Simulation summary

DFT-PBEsol run on Al5N6Sc (space group No. 115), +1.6% biaxial strain in the (110) plane finished: lowest optical phonon at the zone centre (negative if imaginary) = 115.8 cm⁻¹, mean lattice thermal conductivity at 300 K = 94.69 W/(m K), lattice thermal conductivity across the c axis at 300 K = 120.6 W/(m K), lattice thermal conductivity along the c axis at 300 K = 42.91 W/(m K), mean lattice thermal conductivity at 300 K with a single isotope of each element = 94.76 W/(m K)
DFT-r2SCAN run on MgP2Si (space group No. 33) finished: lowest optical phonon at the zone centre (negative if imaginary) = 98.59 cm⁻¹
DFT (LDA) run on BiMgRb (space group No. 129), -2.25% biaxial strain in the (110) plane finished: lowest optical phonon at the zone centre (negative if imaginary) = 52.02 cm⁻¹
DFT-r2SCAN run on CaAuLi (space group Imm2), on the lattice of CaAuAg finished: lowest optical phonon at the zone centre (negative if imaginary) = 47.25 cm⁻¹
PET-OMat-S (machine-learned potential) run on InBAl2Sb4 (space group I-4) finished: lowest optical phonon at the zone centre (negative if imaginary) = 58.94 cm⁻¹
PBEsol+SOC run on CuPd3 (space group No. 221) finished: lowest optical phonon at the zone centre (negative if imaginary) = 154.1 cm⁻¹
PET-OMAD-S (machine-learned potential) run on In3AlP2As2 (space group Amm2) finished: lowest optical phonon at the zone centre (negative if imaginary) = 43.16 cm⁻¹
DFT-PBEsol run on Sb5AlN3P3 (space group P3m1), on the lattice of In5AlN3P3 finished: lowest optical phonon at the zone centre (negative if imaginary) = -49.35 cm⁻¹
DFT-PBEsol run on Fe4HfSi3 (space group No. 123), -3% biaxial strain in the (001) plane finished: lowest optical phonon at the zone centre (negative if imaginary) = 171.7 cm⁻¹
PET-MAD-S 1.6 (machine-learned potential) run on alpha-PbO2 (space group Pbcn), +2.4% shear strain between [001] and [100] finished: lowest optical phonon at the zone centre (negative if imaginary) = 83.59 cm⁻¹
PET-OMat-S+D3(BJ) (machine-learned potential) run on H6IrKNaRb (space group No. 216) finished: lowest optical phonon at the zone centre (negative if imaginary) = -292.6 cm⁻¹
DFT-PBEsol run on ordered Ga0.625Al0.375Sb (space group No. 160) finished: lowest optical phonon at the zone centre (negative if imaginary) = 23.68 cm⁻¹, mean lattice thermal conductivity at 300 K = 24.41 W/(m K), lattice thermal conductivity across the c axis at 300 K = 26.51 W/(m K), lattice thermal conductivity along the c axis at 300 K = 20.20 W/(m K), mean lattice thermal conductivity at 300 K with a single isotope of each element = 24.88 W/(m K)